Relaxed structures from a DFT study of these cases:
- an O vacancy with added H near the interface of HfO2 on Si(001)
- an O vacancy near the interface of HfO2 on Si(001)

They can include metastable forms and reference structures, such as a clean host or a free molecule. Learned potentials proposed many of the starting structures, and made any amorphous part.

A periodic cell (H5Hf39O89Si104, net moment 1 μB), relaxed in r2SCAN:
237
Lattice="10.8885 0 0 0 10.8885 0 -0.3885 -0.5417 31.6355" pbc="T T T"
O 1.285 9.307 0.152
O 1.169 4.114 0.269
Si 7.617 8.36 0.378
Si 0.145 10.466 0.398
Si 5.336 10.691 0.415
Si 2.397 3.055 0.527
Si 10.858 5.168 0.649
Si 7.417 3.156 0.729
Si 5.807 4.956 0.718
Si 2.362 8.191 0.679
Si 1.224 1.291 1.67
Si 9.302 9.459 1.682
Si 6.508 1.312 1.833
Si 9.28 4.003 1.909
Si 3.952 4.086 1.924
Si 6.672 6.773 1.892
Si 3.9 9.476 1.863
Si 1.122 6.719 1.973
Si 7.982 -0.049 3.102
Si 10.698 2.574 3.129
Si 2.525 -0.016 3.168
Si 5.249 8.096 3.218
Si 10.597 8.124 3.192
Si 5.187 2.629 3.276
Si 2.56 5.41 3.275
Si 8.023 5.44 3.286
Si 9.325 1.274 4.53
Si 1.155 3.98 4.523
Si 1.126 9.492 4.513
Si 6.631 9.485 4.519
Si 3.842 1.282 4.621
Si 6.597 4.032 4.567
Si 3.883 6.776 4.621
Si 9.351 6.774 4.646
Si 5.254 -0.079 5.913
Si 10.662 -0.072 5.915
Si 2.481 2.652 5.944
Si 7.97 2.652 5.899
Si 5.234 5.38 5.95
Si 10.72 5.362 5.92
Si 2.482 8.133 5.916
Si 7.948 8.132 5.936
Si 1.119 1.29 7.292
Si 6.601 1.293 7.28
Si 3.855 4.012 7.298
Si 9.329 4.015 7.263
Si 1.164 6.734 7.299
Si 6.596 6.761 7.289
Si 3.872 9.464 7.27
Si 9.311 9.468 7.304
Si 2.506 -0.07 8.62
Si 5.222 2.642 8.644
Si 10.661 2.66 8.649
Si 7.971 5.388 8.611
Si 5.209 8.095 8.645
Si 10.665 8.087 8.649
Si 7.945 -0.068 8.666
Si 2.509 5.369 8.676
Si 3.84 1.277 10.007
Si 9.302 1.31 10.014
Si 1.13 4.001 10.036
Si 6.595 4.044 9.957
Si 3.885 6.72 10.027
Si 9.313 6.718 10.02
Si 1.166 9.446 9.983
Si 6.557 9.454 10.019
Si 10.708 -0.055 11.32
Si 7.923 2.703 11.331
Si 5.176 -0.081 11.385
Si 2.493 2.628 11.394
Si 5.252 5.35 11.377
Si 10.67 5.367 11.409
Si 7.896 8.044 11.357
Si 2.503 8.071 11.358
Si 9.309 9.451 12.575
Si 6.497 1.4 12.658
Si 3.886 3.984 12.731
Si 1.14 1.266 12.78
Si 9.265 4.023 12.755
Si 1.2 6.7 12.759
Si 6.568 6.685 12.805
Si 3.834 9.4 12.759
Si 7.937 0.011 13.786
Si 10.638 8.101 13.956
Si 2.499 -0.126 14.145
Si 10.661 2.687 14.094
Si 2.608 5.321 14.149
Si 5.162 2.656 14.198
Si 7.925 5.328 14.21
Si 5.167 8.027 14.152
Si 6.628 9.573 15.124
Si 9.193 1.284 15.276
Si 9.407 6.729 15.405
Si 1.082 9.365 15.423
Si 1.204 3.962 15.491
Si 3.812 1.221 15.581
Si 6.528 3.995 15.65
Si 3.897 6.659 15.693
Si 8.085 8.354 16.412
Si 10.31 10.589 16.537
Si 5.5 -0.025 16.724
Si 0.294 5.799 16.673
Si 1.935 7.556 16.659
Si 2.108 2.239 16.849
Si 7.651 2.261 16.773
Si 5.219 5.258 17.245
O 9.151 9.48 17.181
O 6.587 1.09 17.31
O 6.939 7.715 17.326
H 3.399 3.856 17.517
O 10.54 0.402 18.014
H 8.367 2.788 17.961
O 4.163 4.177 18.049
O 5.002 9.881 17.958
H 2.079 7.955 18.08
O -0.029 5.414 18.208
O 5.906 5.845 18.616
Hf 6.012 8.046 19.073
Hf 9.235 10.259 19.299
Hf 0.994 1.428 19.384
O 7.754 8.995 19.418
O 1.718 10.358 19.498
O 3.94 7.946 19.593
O 10.601 2.878 19.728
Hf 3.722 10.075 19.676
O 4.373 1.159 19.849
O 8.108 0.938 19.886
O 8.628 6.21 19.878
Hf 10.152 4.903 19.97
O 6.064 3.081 20.094
Hf 4.041 3.289 20.231
O 10.165 8.801 20.297
O 2.548 4.668 20.488
Hf 6.904 5.033 20.5
O 5.528 9.81 20.615
O 10.543 0.442 20.739
O 8.562 3.827 20.681
Hf 6.274 0.982 20.763
O 6.567 7.212 20.829
O 2.156 2.109 20.897
O 4.881 5.134 21.092
Hf 3.369 6.688 21.148
Hf 8.447 7.91 21.206
Hf 9.251 2.051 21.373
O 0.395 5.339 21.536
Hf 0.896 9.635 21.459
O 1.562 7.709 21.586
O 2.975 10.157 21.602
O 7.697 9.917 21.884
O 7.362 1.979 22.197
O 4.091 2.935 22.262
Hf 1.714 3.877 22.256
O 4.438 7.753 22.348
O 9.184 6.389 22.44
O -0.17 2.872 22.521
O 6.956 4.972 22.543
O 5.285 0.523 22.634
Hf 3.25 0.904 22.749
Hf 5.767 9.152 22.742
O 10.225 8.784 22.843
O 3.077 5.493 22.944
Hf 0.206 6.817 23.009
O 1.113 -0.193 23.245
Hf 5.057 4.58 23.25
O 7.479 8.016 23.292
O 9.283 0.818 23.385
O 2.07 2.308 23.62
Hf 8.671 9.809 23.733
Hf 7.888 6.058 24.044
Hf 0.252 1.536 24.072
Hf 6.824 1.54 24.105
O 0.905 5.091 24.061
O 6.017 3.293 24.439
O 1.677 7.779 24.35
O 6.723 10.409 24.415
O 3.345 -0.198 24.482
O 5.768 6.047 24.527
O 5.024 8.644 24.757
O 9.982 6.706 24.854
Hf 2.659 6.044 24.962
O 3.702 4.288 25.1
O 8.597 4.461 25.23
Hf 1.693 9.624 25.269
O 0.309 2.912 25.532
O 5.17 1.371 25.601
O 8.893 9.654 25.721
O 0.764 0.453 25.779
O 8.04 1.552 25.768
Hf 10.57 4.851 25.776
O 7.698 7.074 25.876
Hf 4.821 10.314 25.901
Hf 5.72 7.306 26.107
Hf 4.438 3.04 26.409
O 3.707 6.888 26.495
O 1.461 5.711 26.563
Hf 9.456 7.81 26.589
O 0.386 8.769 26.726
O 3.086 9.543 26.779
Hf 7.851 3.321 26.859
O 5.994 4.223 26.913
O 6.266 9.238 27.062
Hf 8.053 -0.108 27.331
O 2.561 2.727 27.339
Hf 0.528 1.867 27.354
O 9.831 3.422 27.358
O 9.946 6.033 27.525
O 4.541 0.348 27.949
O 9.864 0.54 27.865
O 7.136 1.723 28.027
Hf 2.409 6.715 28.143
O 6.16 6.762 28.118
O 8.946 8.941 28.228
O 1.476 0.264 28.549
O 3.737 5.311 28.665
Hf -0.03 9.765 28.698
O 4.781 2.974 28.773
O 7.878 4.347 28.752
Hf 3.156 9.975 28.817
Hf 5.913 4.92 28.895
Hf 10.155 4.661 29.026
O 1.669 8.508 29.005
O 0.587 3.012 29.087
O 6.967 -0.427 29.213
Hf 2.564 3.648 29.156
O 1.265 5.403 29.197
O 4.369 8.424 29.201
Hf 6.36 8.501 29.19
Hf 5.681 1.191 29.291
O 7.472 7.342 30.484
O 10.226 10.274 30.518
O 4.419 -0.052 30.625
O 2.795 2.439 30.739
O 5.359 4.863 30.8
H 7.237 2.279 30.88
O 9.79 5.134 30.914
H 2.628 6.972 31.159
O 6.062 8.997 31.562

A periodic cell (H5Hf39O89Si104, charge +1), relaxed in r2SCAN:
237
Lattice="10.8885 0 0 0 10.8885 0 -0.3885 -0.5417 31.6355" pbc="T T T"
O 1.29 9.317 0.138
O 1.185 4.127 0.26
Si 7.625 8.348 0.382
Si 0.144 10.469 0.401
Si 5.337 10.675 0.414
Si 2.396 3.051 0.542
Si 7.418 3.158 0.72
Si 5.804 4.955 0.726
Si 10.866 5.169 0.655
Si 2.361 8.195 0.669
Si 1.221 1.291 1.672
Si 9.304 9.458 1.679
Si 6.512 1.308 1.817
Si 9.285 3.998 1.903
Si 3.953 4.086 1.927
Si 6.676 6.77 1.894
Si 3.9 9.472 1.86
Si 1.125 6.726 1.968
Si 7.985 -0.047 3.091
Si 10.701 2.575 3.127
Si 2.528 -0.013 3.162
Si 5.254 8.097 3.213
Si 10.601 8.127 3.185
Si 5.194 2.626 3.263
Si 2.564 5.418 3.268
Si 8.031 5.438 3.28
Si 9.326 1.275 4.52
Si 1.161 3.989 4.51
Si 1.129 9.495 4.501
Si 6.636 9.489 4.507
Si 3.848 1.287 4.609
Si 6.602 4.029 4.552
Si 3.887 6.779 4.612
Si 9.356 6.776 4.635
Si 5.26 -0.072 5.896
Si 10.666 -0.068 5.901
Si 2.491 2.665 5.927
Si 7.973 2.655 5.884
Si 5.24 5.379 5.93
Si 10.727 5.369 5.906
Si 2.486 8.139 5.9
Si 7.954 8.137 5.921
Si 9.333 4.021 7.239
Si 3.876 9.472 7.247
Si 1.126 1.304 7.261
Si 6.606 1.298 7.263
Si 3.864 4.021 7.288
Si 1.169 6.743 7.282
Si 6.6 6.76 7.263
Si 9.317 9.472 7.29
Si 2.513 -0.05 8.584
Si 7.948 -0.062 8.646
Si 5.235 2.649 8.629
Si 10.666 2.668 8.617
Si 7.979 5.394 8.585
Si 5.214 8.097 8.609
Si 10.673 8.095 8.635
Si 2.516 5.385 8.658
Si 6.614 4.05 9.937
Si 1.174 9.479 9.947
Si 3.847 1.281 9.98
Si 9.311 1.322 9.983
Si 1.129 4.013 10
Si 3.889 6.747 10.004
Si 9.314 6.722 9.996
Si 6.562 9.444 9.983
Si 5.184 -0.098 11.342
Si 10.706 -0.044 11.293
Si 2.491 2.642 11.347
Si 7.954 2.713 11.313
Si 5.266 5.37 11.334
Si 7.901 8.049 11.334
Si 2.516 8.128 11.324
Si 10.673 5.376 11.379
Si 6.53 1.361 12.585
Si 9.312 9.458 12.552
Si 1.136 1.288 12.737
Si 3.883 4.01 12.657
Si 1.188 6.763 12.681
Si 9.292 4.032 12.757
Si 6.576 6.69 12.781
Si 3.852 9.423 12.767
Si 7.953 0.001 13.784
Si 10.623 8.111 13.942
Si 5.182 2.633 14.045
Si 2.625 5.429 14.016
Si 2.474 -0.089 14.117
Si 10.69 2.688 14.1
Si 7.922 5.329 14.193
Si 5.186 8.022 14.152
Si 6.643 9.565 15.14
Si 9.205 1.279 15.281
Si 1.217 4.142 15.35
Si 9.376 6.752 15.413
Si 1.088 9.374 15.392
Si 3.845 1.271 15.48
Si 6.503 3.906 15.522
Si 3.904 6.629 15.663
Si 8.075 8.355 16.486
Si 10.344 10.602 16.538
Si 5.463 0.008 16.649
Si 1.964 7.579 16.624
Si 7.624 2.241 16.743
Si 2.716 2.95 16.692
Si 0.289 5.866 16.657
Si 5.064 4.947 17.099
O 9.208 9.48 17.229
O 6.565 1.07 17.295
O 6.963 7.703 17.463
O 3.82 3.857 17.586
H 1.696 2.461 17.717
O 4.853 9.898 17.813
H 8.293 2.815 17.937
O -0.215 0.464 17.979
H 2.117 7.995 18.039
O -0.012 5.397 18.181
O 5.86 5.258 18.475
Hf 5.962 8.333 19.06
O 3.261 1.214 19.151
Hf 9.41 10.222 19.315
Hf 1.159 1.32 19.466
O 3.921 7.942 19.539
O 7.77 9.135 19.485
O 1.479 10.069 19.506
Hf 3.498 10.071 19.506
O -0.129 2.856 19.798
O 8.294 0.887 19.919
Hf 10.192 4.854 19.937
O 8.65 6.19 19.918
O 5.776 2.513 20.072
Hf 3.879 3.136 20.271
Hf 6.886 5.043 20.338
O 5.406 10.03 20.324
O 8.518 3.754 20.488
O 2.536 4.644 20.483
O 10.096 8.755 20.464
O 6.5 7.151 20.577
O -0.23 0.439 20.802
Hf 6.493 0.81 20.851
O 4.903 5.013 21.008
O 2.113 2.108 21.133
Hf 3.411 6.657 21.109
Hf 8.338 7.856 21.185
Hf 9.355 2.072 21.359
Hf 0.911 9.588 21.548
O 2.964 10.277 21.49
O 0.368 5.313 21.551
O 1.615 7.676 21.605
O 7.507 9.96 21.964
O 7.485 1.96 22.234
O 4.064 2.921 22.295
Hf 1.705 3.881 22.342
O 4.495 7.788 22.263
O 6.977 5.036 22.43
O 9.195 6.457 22.461
O 5.281 0.512 22.622
O -0.186 2.895 22.618
Hf 3.222 0.906 22.831
O 3.134 5.509 22.932
Hf 0.221 6.806 23.033
O 10.302 8.817 22.996
Hf 5.673 9.191 22.953
Hf 5.107 4.571 23.195
O 7.418 7.998 23.236
O 1.219 -0.175 23.287
O 9.356 0.715 23.383
O 2.079 2.319 23.737
Hf 8.663 9.773 23.752
Hf 7.896 6.029 24.03
Hf 0.26 1.509 24.131
Hf 6.831 1.544 24.119
O 0.943 5.083 24.076
O 6.109 3.317 24.359
O 1.725 7.759 24.359
O 3.434 -0.303 24.471
O 5.793 6.026 24.511
O 6.676 10.414 24.536
O 5.025 8.592 24.822
O 10.012 6.677 24.866
Hf 2.699 6.022 24.978
O 3.739 4.268 25.104
O 8.607 4.462 25.238
Hf 1.719 9.593 25.298
O 5.124 1.414 25.594
O 0.3 2.895 25.573
O 8.895 9.647 25.723
O 0.811 0.439 25.818
O 8.058 1.56 25.752
Hf -0.305 4.84 25.803
O 7.72 7.089 25.834
Hf 4.855 10.328 25.968
Hf 5.75 7.247 26.148
Hf 4.398 3.041 26.471
O 3.728 6.865 26.514
O 1.48 5.705 26.572
Hf 9.479 7.797 26.592
O 0.401 8.749 26.722
O 3.103 9.539 26.803
Hf 7.852 3.315 26.863
O 5.992 4.213 26.912
O 6.271 9.197 27.092
Hf 8.066 -0.132 27.345
Hf 0.525 1.857 27.394
O 2.546 2.726 27.387
O 9.825 3.418 27.38
O 9.946 6.024 27.532
O 9.868 0.527 27.873
O 4.557 0.337 27.962
O 7.137 1.695 28.012
O 6.186 6.736 28.139
Hf 2.427 6.707 28.162
O 8.965 8.93 28.226
O 1.481 0.254 28.578
O 3.74 5.281 28.667
Hf -0.022 9.752 28.724
O 4.797 2.956 28.795
O 7.875 4.324 28.766
Hf 3.16 9.965 28.848
Hf 5.917 4.892 28.917
Hf 10.147 4.658 29.047
O 1.669 8.501 29.012
O 0.572 3.007 29.119
O 6.979 -0.446 29.222
Hf 2.545 3.648 29.203
O 1.264 5.402 29.209
O 4.352 8.384 29.194
Hf 6.349 8.484 29.216
Hf 5.705 1.179 29.312
O 7.485 7.332 30.487
O 10.215 10.279 30.522
O 4.42 -0.082 30.612
O 2.8 2.415 30.755
O 5.348 4.87 30.809
H 7.229 2.288 30.864
O 9.786 5.14 30.925
H 2.628 6.975 31.15
O 6.059 8.977 31.55

A periodic cell (H5Hf39O89Si104, net moment 1 μB), relaxed in r2SCAN:
237
Lattice="10.8885 0 0 0 10.8885 0 -0.3885 -0.5417 31.6355" pbc="T T T"
O 1.316 9.326 0.152
O 1.186 4.127 0.265
Si 7.631 8.371 0.371
Si 0.161 10.471 0.392
Si 5.353 10.702 0.414
Si 2.41 3.063 0.526
Si 10.869 5.175 0.642
Si 7.439 3.164 0.728
Si 5.826 4.963 0.712
Si 2.385 8.203 0.681
Si 1.238 1.301 1.67
Si 9.32 9.466 1.681
Si 6.528 1.322 1.835
Si 9.3 4.012 1.914
Si 3.971 4.093 1.919
Si 6.691 6.782 1.888
Si 3.922 9.488 1.869
Si 1.137 6.729 1.966
Si 8.004 -0.038 3.104
Si 10.721 2.586 3.137
Si 2.544 -0.002 3.172
Si 5.273 8.107 3.222
Si 10.618 8.135 3.193
Si 5.208 2.641 3.277
Si 2.58 5.422 3.271
Si 8.043 5.453 3.289
Si 9.347 1.284 4.535
Si 1.182 3.994 4.53
Si 1.147 9.503 4.517
Si 6.657 9.496 4.526
Si 3.866 1.297 4.627
Si 6.619 4.044 4.571
Si 3.904 6.785 4.622
Si 9.374 6.786 4.651
Si 5.28 -0.064 5.92
Si 10.687 -0.059 5.924
Si 7.994 2.665 5.905
Si 10.746 5.377 5.928
Si 2.506 8.146 5.92
Si 7.975 8.145 5.946
Si 2.512 2.671 5.957
Si 5.257 5.393 5.955
Si 1.148 1.306 7.296
Si 6.63 1.306 7.292
Si 3.888 4.03 7.32
Si 9.355 4.027 7.269
Si 1.191 6.75 7.31
Si 6.621 6.771 7.295
Si 3.898 9.477 7.277
Si 9.339 9.48 7.32
Si 2.535 -0.052 8.626
Si 7.998 5.399 8.62
Si 7.974 -0.052 8.684
Si 5.261 2.658 8.666
Si 10.692 2.676 8.656
Si 2.539 5.394 8.696
Si 5.238 8.108 8.651
Si 10.696 8.103 8.669
Si 3.869 1.292 10.018
Si 9.342 1.326 10.029
Si 1.159 4.017 10.047
Si 6.642 4.054 9.987
Si 9.337 6.727 10.03
Si 1.199 9.472 9.999
Si 6.582 9.464 10.03
Si 3.918 6.749 10.051
Si 10.746 -0.031 11.347
Si 5.202 -0.071 11.396
Si 2.525 2.647 11.406
Si 7.988 2.718 11.368
Si 5.284 5.363 11.392
Si 10.695 5.378 11.421
Si 2.543 8.118 11.386
Si 7.924 8.056 11.369
Si 9.339 9.466 12.584
Si 6.542 1.397 12.653
Si 3.916 3.998 12.746
Si 1.222 6.729 12.745
Si 1.181 1.296 12.813
Si 9.338 4.028 12.817
Si 6.601 6.695 12.82
Si 3.862 9.45 12.817
Si 7.969 0.013 13.806
Si 10.671 8.121 13.959
Si 2.621 5.363 14.127
Si 2.528 -0.054 14.224
Si -0.137 2.701 14.191
Si 5.222 2.655 14.18
Si 7.956 5.331 14.23
Si 5.195 8.035 14.168
Si 6.666 9.56 15.147
Si 9.221 1.29 15.296
Si 9.447 6.734 15.401
Si 1.1 9.392 15.437
Si 3.909 1.284 15.645
Si 1.306 4.037 15.569
Si 6.544 3.984 15.646
Si 3.896 6.663 15.676
Si 8.099 8.308 16.429
Si 10.299 10.569 16.552
Si 5.555 -0.037 16.744
Si 0.326 5.852 16.7
Si 1.965 7.596 16.666
Si 7.676 2.264 16.791
Si 2.772 2.84 17.061
Si 5.074 5.121 17.18
O 9.157 9.448 17.193
O 6.646 1.068 17.343
O 6.973 7.597 17.323
H 1.589 1.739 17.411
O 3.973 3.926 17.74
O 10.516 0.392 18.022
H 8.388 2.813 17.971
O 5.03 9.848 17.951
H 2.127 8.01 18.079
O -0.021 5.456 18.227
O 5.712 5.731 18.565
Hf 5.979 7.992 19.014
Hf 1.014 1.432 19.346
Hf 9.209 10.24 19.299
O 7.712 8.975 19.383
O 1.717 10.36 19.463
O 3.923 7.92 19.571
O 10.616 2.88 19.697
Hf 3.711 10.039 19.669
O 4.343 1.121 19.822
O 8.581 6.167 19.839
O 8.093 0.923 19.879
O 6.016 3.043 20.046
Hf 10.132 4.891 19.96
Hf 3.978 3.247 20.187
O 10.126 8.782 20.308
O 2.521 4.643 20.458
Hf 6.86 4.982 20.454
O 8.539 3.792 20.646
O 5.509 9.79 20.616
O 10.552 0.441 20.712
Hf 6.249 0.967 20.743
O 6.523 7.152 20.751
O 2.133 2.064 20.943
O 4.85 5.098 21.074
Hf 3.357 6.666 21.132
Hf 8.387 7.875 21.166
Hf 9.239 2.03 21.353
Hf 0.879 9.632 21.446
O 0.378 5.323 21.525
O 1.548 7.699 21.562
O 2.958 10.131 21.586
O 7.686 9.896 21.856
O 7.346 1.962 22.175
O 4.065 2.916 22.229
Hf 1.693 3.856 22.243
O 4.433 7.732 22.327
O 9.17 6.39 22.406
O -0.191 2.861 22.509
O 6.938 4.957 22.501
O 5.259 0.519 22.615
Hf 3.216 0.902 22.725
Hf 5.735 9.157 22.73
O 3.058 5.476 22.924
O 10.242 8.788 22.861
Hf 0.194 6.811 22.987
O 1.113 -0.183 23.219
Hf 5.037 4.561 23.219
O 7.444 7.993 23.242
O 9.271 0.795 23.36
O 2.056 2.306 23.631
Hf 8.657 9.789 23.703
O 0.887 5.082 24.046
Hf 7.868 6.042 24.011
Hf 0.234 1.527 24.06
Hf 6.806 1.524 24.083
O 1.671 7.767 24.334
O 5.998 3.276 24.407
O 6.705 10.391 24.388
O 3.331 -0.213 24.469
O 5.755 6.027 24.502
O 5.002 8.628 24.745
O 9.963 6.694 24.829
Hf 2.643 6.027 24.943
O 3.688 4.274 25.081
O 8.577 4.45 25.207
Hf 1.682 9.613 25.252
O 0.287 2.9 25.521
O 5.161 1.358 25.59
O 8.026 1.542 25.745
O 8.876 9.644 25.697
O 0.747 0.439 25.763
Hf 10.549 4.841 25.757
O 7.681 7.07 25.839
Hf 4.803 10.301 25.888
Hf 5.705 7.289 26.086
Hf 4.42 3.027 26.392
O 1.442 5.697 26.544
O 3.692 6.867 26.481
Hf 9.439 7.802 26.564
O 0.372 8.754 26.712
Hf 7.834 3.312 26.839
O 3.071 9.528 26.769
O 5.975 4.213 26.892
O 6.255 9.228 27.041
Hf 8.038 -0.116 27.306
Hf 0.511 1.856 27.341
O 2.545 2.718 27.327
O 9.811 3.411 27.344
O 9.925 6.023 27.505
O 9.849 0.527 27.85
O 4.524 0.34 27.938
O 7.122 1.716 28.005
Hf 2.382 6.699 28.121
O 6.15 6.754 28.101
O 8.928 8.929 28.208
O 1.462 0.251 28.534
O 7.861 4.34 28.734
O 3.716 5.306 28.664
Hf -0.044 9.752 28.682
O 4.767 2.968 28.758
Hf 3.146 9.961 28.805
Hf 5.895 4.91 28.878
Hf 10.132 4.651 29.011
O 1.661 8.493 28.989
O 0.568 3.001 29.075
Hf 2.545 3.639 29.145
O 6.96 -0.43 29.191
O 1.242 5.392 29.178
O 4.38 8.438 29.205
Hf 6.369 8.495 29.172
Hf 5.668 1.184 29.274
O 7.484 7.353 30.477
O 10.231 10.258 30.51
O 4.43 -0.04 30.628
O 2.793 2.438 30.73
O 5.374 4.864 30.791
H 7.258 2.285 30.881
O 9.789 5.123 30.905
H 2.65 6.984 31.161
O 6.079 9.009 31.562

A periodic cell (H5Hf39O89Si104, net moment 1 μB), relaxed in r2SCAN:
237
Lattice="10.8885 0 0 0 10.8885 0 -0.3885 -0.5417 31.6355" pbc="T T T"
O 1.333 9.347 0.155
O 1.192 4.142 0.251
Si 7.627 8.369 0.374
Si 0.156 10.469 0.406
Si 5.344 10.689 0.439
Si 2.41 3.071 0.522
Si 10.87 5.181 0.642
Si 7.432 3.17 0.722
Si 5.817 4.968 0.704
Si 2.386 8.21 0.694
Si 1.237 1.31 1.668
Si 9.317 9.464 1.69
Si 6.528 1.326 1.836
Si 9.299 4.016 1.91
Si 3.971 4.099 1.92
Si 6.688 6.782 1.887
Si 3.92 9.485 1.894
Si 1.133 6.736 1.971
Si 8.007 -0.03 3.11
Si 10.723 2.596 3.139
Si 2.543 0.01 3.18
Si 5.281 8.109 3.235
Si 10.619 8.141 3.204
Si 5.211 2.649 3.279
Si 2.583 5.432 3.273
Si 8.045 5.458 3.289
Si 9.353 1.294 4.541
Si 1.187 4.005 4.534
Si 1.15 9.513 4.526
Si 6.663 9.505 4.533
Si 3.87 1.308 4.632
Si 6.623 4.051 4.575
Si 3.908 6.791 4.631
Si 9.375 6.791 4.658
Si 5.287 -0.051 5.925
Si 10.694 -0.046 5.932
Si 8.002 2.678 5.911
Si 10.754 5.389 5.934
Si 2.515 8.158 5.927
Si 2.52 2.685 5.96
Si 5.266 5.402 5.962
Si 7.984 8.158 5.954
Si 1.159 1.321 7.301
Si 6.638 1.319 7.298
Si 3.896 4.042 7.326
Si 9.365 4.04 7.277
Si 1.199 6.763 7.317
Si 6.63 6.784 7.3
Si 3.908 9.49 7.284
Si 9.349 9.495 7.328
Si 2.548 -0.034 8.629
Si 8.013 5.42 8.624
Si 7.985 -0.035 8.688
Si 5.273 2.674 8.669
Si 10.707 2.691 8.659
Si 2.552 5.409 8.699
Si 5.252 8.124 8.655
Si 10.709 8.12 8.675
Si 3.885 1.306 10.022
Si 9.36 1.342 10.03
Si 6.655 4.077 9.985
Si 9.35 6.75 10.04
Si 1.211 9.493 10.003
Si 6.6 9.478 10.034
Si 1.17 4.038 10.051
Si 3.929 6.767 10.053
Si -0.137 -0.022 11.348
Si 5.225 -0.056 11.39
Si 2.537 2.663 11.395
Si 8.013 2.747 11.35
Si 5.306 5.393 11.386
Si 10.716 5.41 11.421
Si 2.558 8.139 11.378
Si 7.946 8.084 11.378
Si 6.59 1.406 12.622
Si 9.359 9.482 12.614
Si 3.935 4.018 12.718
Si 1.237 6.768 12.747
Si 1.191 1.309 12.799
Si 9.348 4.066 12.808
Si 6.622 6.723 12.825
Si 3.888 9.459 12.808
Si 7.998 0.043 13.809
Si 10.689 8.139 13.98
Si 5.272 2.672 14.091
Si 2.65 5.409 14.069
Si 2.529 -0.061 14.182
Si -0.14 2.715 14.151
Si 7.983 5.377 14.228
Si 5.223 8.062 14.174
Si 6.69 9.6 15.158
Si 9.246 1.321 15.31
Si 9.464 6.772 15.444
Si 3.986 1.267 15.512
Si 1.274 4.125 15.472
Si 1.116 9.416 15.457
Si 6.56 3.986 15.584
Si 3.901 6.675 15.659
Si 8.14 8.383 16.444
Si 10.375 -0.231 16.585
Si 5.579 0.012 16.731
Si 2.867 2.924 16.727
Si 0.33 5.864 16.731
Si 1.977 7.601 16.671
Si 7.687 2.308 16.767
Si 5.106 5.123 17.091
O 9.202 9.543 17.213
O 6.637 1.136 17.35
O 7.005 7.685 17.363
O 3.948 3.889 17.68
H 2.142 2.128 17.832
H 8.371 2.885 17.954
O 5.025 9.945 17.977
O 10.648 0.498 18.05
H 2.195 8.03 18.075
O -0.006 5.357 18.241
O 5.754 5.66 18.495
Hf 6.017 8.132 19.017
Hf 9.249 10.331 19.283
O 7.754 9.041 19.418
O 1.718 10.437 19.534
Hf 1.042 1.569 19.62
O 3.952 8.024 19.614
Hf 3.689 10.115 19.694
O 10.408 2.818 19.777
O 8.609 6.193 19.781
O 8.041 0.96 19.907
O 4.235 1.249 19.851
O 6.076 3.093 20.044
Hf 4.083 3.379 19.976
Hf 10.144 4.882 20.001
O 2.074 3.433 20.058
O 10.169 8.824 20.237
Hf 6.88 5.082 20.373
O 5.536 9.9 20.615
Hf 6.218 1.059 20.747
O 6.545 7.185 20.708
O 10.431 0.427 20.762
O 8.502 3.886 20.754
O 4.548 5.188 20.823
Hf 8.478 7.906 21.139
Hf 3.394 6.921 21.254
Hf 9.185 2.062 21.398
O 0.644 5.285 21.401
O 1.748 1.456 21.471
Hf 0.877 9.713 21.456
O 1.527 7.756 21.567
O 3.016 10.028 21.653
O 7.72 9.882 21.875
O 3.855 2.981 22.067
O 7.301 1.994 22.209
Hf 1.704 3.639 22.246
O 9.217 6.251 22.304
O 6.75 5.028 22.408
O 4.537 7.77 22.436
O 5.251 0.563 22.639
O -0.211 2.873 22.586
O 10.163 8.678 22.734
Hf 5.838 9.251 22.743
Hf 3.207 0.835 22.799
O 3.002 5.479 22.85
Hf 0.213 6.742 22.932
Hf 4.934 4.551 23.194
O 7.499 7.952 23.213
O 1.012 -0.365 23.38
O 9.25 0.813 23.395
Hf 8.726 9.776 23.697
O 2.101 2.259 23.803
O 0.849 5.025 24.029
Hf 7.835 6.02 23.959
Hf 0.243 1.473 24.102
Hf 6.809 1.5 24.12
O 5.799 3.185 24.313
O 1.621 7.725 24.316
O 6.779 10.377 24.32
O 3.298 -0.271 24.532
O 5.727 5.974 24.493
O 9.919 6.659 24.776
O 5.064 8.657 24.772
Hf 2.575 5.989 24.933
O 3.646 4.278 25.051
O 8.508 4.41 25.185
Hf 1.632 9.559 25.288
O 0.211 2.855 25.537
O 5.193 1.292 25.663
Hf 10.492 4.81 25.73
O 8.884 9.632 25.691
O 0.736 0.41 25.824
O 7.995 1.532 25.782
O 7.653 7.043 25.786
Hf 4.731 10.26 25.977
Hf 5.683 7.256 26.066
Hf 4.391 3.001 26.349
O 3.648 6.862 26.435
O 1.391 5.67 26.531
Hf 9.399 7.773 26.547
O 0.35 8.682 26.726
O 3.028 9.49 26.835
Hf 7.816 3.296 26.897
O 5.946 4.174 26.856
O 6.252 9.219 27.058
Hf 8.004 -0.136 27.327
O 2.523 2.701 27.311
Hf 0.481 1.833 27.37
O 9.79 3.407 27.367
O 9.876 6 27.479
O 9.816 0.505 27.872
O 4.479 0.308 27.994
O 7.108 1.7 28.046
Hf 2.352 6.706 28.096
O 6.125 6.739 28.081
O 8.896 8.901 28.196
O 1.425 0.228 28.572
O 3.688 5.304 28.627
O 4.74 2.954 28.738
O 7.813 4.336 28.741
Hf -0.078 9.724 28.701
Hf 5.846 4.896 28.865
Hf 3.109 9.942 28.888
Hf 10.139 4.659 29.015
O 1.623 8.469 29.014
O 0.561 3 29.084
Hf 2.536 3.631 29.13
O 6.927 -0.445 29.208
O 1.223 5.398 29.159
O 4.35 8.405 29.21
Hf 6.342 8.475 29.181
Hf 5.639 1.173 29.305
O 7.472 7.35 30.475
O 10.2 10.226 30.519
O 4.395 -0.066 30.65
O 2.794 2.443 30.72
O 5.344 4.862 30.776
H 7.24 2.283 30.871
O 9.787 5.128 30.901
H 2.653 6.992 31.173
O 6.065 8.999 31.563
